First-principles data

* the gas-phase ligand exchange Al(CH3CH(CH3)O)(CH3)2 + SiH3N(CH3)2 → Al(CH3CH(CH3)O)(N(CH3)2)(CH3) + SiH3CH3: PBE0-D3(BJ)//ωB97X-D3(BJ) (remark: not checked against measurements) activation enthalpy at 298 K (from separated reactants, singlet path) 1.9 kJ/mol
* gas-phase reaction PdCp(allyl) + HF → PdCpF + propene: r2SCAN-D4//PBE0-D3(BJ) (remark: not checked against measurements; the saddle lies below the separated products; the products need a change of spin; the barrier from the reactants' complex may be much higher) activation enthalpy at 298 K (one step, from separated reactants) 58.3 kJ/mol
* the gas-phase reaction P(nPr)3 → PH(nPr)2 + propene: ωB97M(2)//PBE0-D3(BJ) (remark: not checked against measurements) activation enthalpy at 298 K (one step) 304.0 kJ/mol
* gas-phase reaction Si(nPr)Cl3 + NH3 → SiCl3(NH2) + C3H8: CCSD(T)//PBE0-D3(BJ) (remark: not checked against measurements; the barrier from the reactants' complex may be much higher) activation enthalpy at 298 K (one step, from separated reactants) 214.3 kJ/mol
* gas-phase reaction GeMe3(NiPr2) → GeHMe3 + iPrN=CMe2: CCSD(T)//PBE0-D3(BJ) (remark: not checked against measurements) activation enthalpy at 298 K (one step) 297.6 kJ/mol
* gas-phase reaction Te(NEtMe)2 → TeH(NEtMe) + MeN=CHMe: CCSD(T)//PBE0-D3(BJ) (remark: not checked against measurements) activation enthalpy at 298 K (one step) 184.1 kJ/mol
* the gas-phase ligand exchange Ni(CH2CHCH2)2 + Zn(C2H5)2 → Ni(CH2CHCH2)(C2H5) + Zn(CH2CHCH2)(C2H5): PBE0-D3(BJ)//ωB97X-D3(BJ) (remark: not checked against measurements; the saddle lies below the separated products) activation enthalpy at 298 K (from separated reactants, singlet path) 9.0 kJ/mol
* gas-phase silyl group transfer between NbCl$_5$ and SiH$_4$ producing Nb(SiH$_3$)Cl$_4$ and HCl: ωB97M-V//ωB97X-D3(BJ) (remark: not checked against measurements) activation enthalpy at 298 K (from separated reactants, singlet path) 122.6 kJ/mol
* the gas-phase reaction W(NEt2)5 → WH(NEt2)4 + EtN=CHMe: PBE0-D3(BJ) (remark: not checked against measurements) activation enthalpy at 298 K (one step) 159.4 kJ/mol, activation entropy at 298 K and 1 bar (one step) 0 J/(mol K)
* the gas-phase reaction Al(CH3CH(CH2)CH3)2(iPr-amd) → Al(CH3CH(CH2)CH3)(iPr-amd)(CH3) + CH3CHCH2, iPr-amd: N,N'-diisopropylacetamidinate: optB88-vdW//PBE0-D3(BJ) (remark: the same calculation in ωB97M-V missed its lab check on main-group barriers) activation enthalpy at 298 K (one step) 210.0 kJ/mol
* gas-phase reaction CH3NC(CH3)NCO → CH3NCCH2 + NHCO: rev-vdW-DF2//ωB97M-V (remark: the same calculation in ωB97M-V missed its lab check on main-group barriers) activation enthalpy at 298 K (one step) 163.3 kJ/mol
* gas-phase reaction ZnH(OMe) → Zn + MeOH: ωB97M-V//PBE0-D3(BJ) (remark: not checked against measurements) activation enthalpy at 298 K (one step) 266.0 kJ/mol, Gibbs energy of activation at 298 K and 1 bar (one step) 262 kJ/mol, Gibbs energy of activation at 500 K and 1 bar (one step) 259 kJ/mol, Gibbs energy of activation at 700 K and 1 bar (one step) 257 kJ/mol
* protonolysis channel of the gas-phase TaF$_5$ + HN(CH$_3$)$_2$ reaction leading to Ta(N(CH$_3$)$_2$)F$_4$ + HF: CCSD(T)//ωB97X-D3(BJ) (remark: the same calculation in ωB97M-V missed its lab check on activation energies; the saddle lies below the separated products; its basis overbinds saddles with such heavy atoms, so the barrier is probably too low) activation enthalpy at 298 K (from separated reactants, singlet path) 28.6 kJ/mol
* the gas-phase reaction SiHMe(OEt)2 + NH3 → SiHMe(NH2)(OEt) + EtOH: ωB97M(2)//PBE0-D3(BJ) (remark: not checked against measurements; the barrier from the reactants' complex may be much higher) activation enthalpy at 298 K (one step, from separated reactants) 116.8 kJ/mol
* gas-phase oxidative addition WCp2 + NH3 → WH(NH2)Cp2: r2SCAN-D4//ωB97X-D3(BJ) (remark: the same calculation in ωB97M-V missed its lab check on activation energies; strong spin-orbit coupling is left out) activation enthalpy at 298 K (from separated reactants, triplet path) 121.7 kJ/mol
* the gas-phase protolysis MoCl5 + HI → MoCl4I + HCl: ωB97M-V//ωB97X-D3(BJ) (remark: this method missed its lab check on activation energies) activation enthalpy at 298 K (from separated reactants, doublet path) 28.2 kJ/mol
* gas-phase oxidative addition Rh(acac)(cod) + HCl → RhH(acac)(cod)Cl, acac: acetylacetonate, cod: 1,5-cyclooctadiene: PBE0-D3(BJ)//ωB97X-D3(BJ) (remark: the same calculation in ωB97M-V missed its lab check on activation energies) activation enthalpy at 298 K (from separated reactants, singlet path) 48.9 kJ/mol
* the gas-phase ligand exchange SiH2I2 + Al(CH3)3 → SiHI2CH3 + AlH(CH3)2: PBE0-D3(BJ)//ωB97X-D3(BJ) (remark: not checked against measurements) activation enthalpy at 298 K (from separated reactants, singlet path) 45.8 kJ/mol
* gas-phase reaction ZrCl3(NHiPr) → ZrHCl3 + HN=CMe2: ωB97M-V//PBE0-D3(BJ) (remark: not checked against measurements; the saddle lies below the separated products) activation enthalpy at 298 K (one step) 145.3 kJ/mol, Gibbs energy of activation at 298 K and 1 bar (one step) 148 kJ/mol, Gibbs energy of activation at 500 K and 1 bar (one step) 148 kJ/mol, Gibbs energy of activation at 700 K and 1 bar (one step) 148 kJ/mol
* gas-phase reaction Ti(OiPr)4 + NH3 → Ti(NH2)(OiPr)3 + iPrOH: ωB97M(2)//PBE0-D3(BJ) (remark: not checked against measurements; the saddle lies below the separated products; the barrier from the reactants' complex may be much higher) activation enthalpy at 298 K (one step, from separated reactants) 55.9 kJ/mol
* exchange reaction RhCl3(g) + Si2H6(g) → RhHCl2(g) + SiH3SiH2Cl(g): PBE0-D3(BJ)//ωB97X-D3(BJ) (remark: not checked against measurements; a ground state's spin is unsure) activation enthalpy at 298 K (from separated reactants, triplet path) -73.2 kJ/mol
* gas-phase reaction SiCl3(StBu) → SiCl3(SH) + Me2C=CH2: PBE0-D3(BJ) (remark: not checked against measurements) activation enthalpy at 298 K (one step) 170.8 kJ/mol, activation entropy at 298 K and 1 bar (one step) 21 J/(mol K)
* gas-phase reaction HfI4 + Si(OH)(NH2)3 → Hf(OSi(NH2)3)I3 + HI, second reactant: a molecular model of a silanol on nitride; surface modeled: silicon nitride: PW6B95-D3(BJ)//ωB97X-D3(BJ) (remark: not checked against measurements; another of the model's groups binds in the highest saddle, which may lie too low) activation enthalpy at 298 K (from separated reactants, singlet path) -51.9 kJ/mol
* gas-phase reaction of Ta(N(CH$_3$)$_2$)5 with SiH$_4$ to form Ta(N(CH$_3$)$_2$)4(SiH$_3$) and HN(CH$_3$)$_2$: r2SCAN-D4//ωB97X-D3(BJ) (remark: not checked against measurements) activation enthalpy at 298 K (from separated reactants, singlet path) 107.6 kJ/mol
* the gas-phase reaction Mo(MeCp)(CO)(NO) + Si(OH)2(OSiH3)2 → MoH(OSi(OH)(OSiH3)2)(MeCp)(CO)(NO), second reactant: a molecular model of a geminal silanol; surface modeled: silica: PW6B95-D3(BJ)//ωB97X-D3(BJ) (remark: not checked against measurements) activation enthalpy at 298 K (from separated reactants, singlet path) -33.1 kJ/mol
* gas-phase oxidative addition IrCp(CO) + CH4 → IrH(CH3)Cp(CO): PBE0-D3(BJ)//ωB97X-D3(BJ) (remark: the same calculation in ωB97M-V missed its lab check on activation energies; strong spin-orbit coupling is left out) activation enthalpy at 298 K (from separated reactants, triplet path) 132.0 kJ/mol
* gas-phase reaction SeH(OEt) → SeH(OH) + C2H4: ωB97M(2)//PBE0-D3(BJ) (remark: not checked against measurements) activation enthalpy at 298 K (one step) 247.8 kJ/mol
* gas-phase reaction Rh(allyl)(chd) + NH3 → Rh(NH2)(chd) + propene, chd: 1,3-cyclohexadiene: ωB97M-V//PBE0-D3(BJ) (remark: not checked against measurements; the barrier from the reactants' complex may be much higher) activation enthalpy at 298 K (one step, from separated reactants) 86.5 kJ/mol, Gibbs energy of activation at 298 K and 1 bar (one step, from separated reactants) 130 kJ/mol, Gibbs energy of activation at 500 K and 1 bar (one step, from separated reactants) 161 kJ/mol, Gibbs energy of activation at 700 K and 1 bar (one step, from separated reactants) 190 kJ/mol
* gas-phase silyl group transfer between SiH$_3$I and SiH$_4$ producing Si$_2$H$_6$ and HI: CCSD(T)//ωB97X-D3(BJ) (remark: not checked against measurements; its basis overbinds saddles with such heavy atoms, so the barrier is probably too low) activation enthalpy at 298 K (from separated reactants, singlet path) 221.2 kJ/mol
* the gas-phase reaction TeHI → Te + HI: PBE0-D3(BJ) (remark: not checked against measurements; the products need a change of spin) activation enthalpy at 298 K (one step) 160.4 kJ/mol, activation entropy at 298 K and 1 bar (one step) 7 J/(mol K)
* gas-phase ligand-exchange reaction BBr$_3$ + Al(CH$_3$)$_3$ → BBr$_2$CH$_3$ + Al(CH$_3$)$_2$Br: PW6B95-D3(BJ)//ωB97X-D3(BJ) (remark: not checked against measurements) activation enthalpy at 298 K (from separated reactants, singlet path) -2.2 kJ/mol
* H + RhH(CO)$_4$ → H$_2$ + Rh(CO)$_4$ (abstraction, gas phase): PW6B95-D3(BJ)//ωB97X-D3(BJ) (remark: the same calculation in ωB97M-V missed its lab check on activation energies) activation enthalpy at 298 K (from separated reactants, doublet path) -2.7 kJ/mol